First-principles data

When Zn4In2O7 [P63/mmc] is calculated with r2SCAN+rVV10, the bulk modulus is 155 GPa.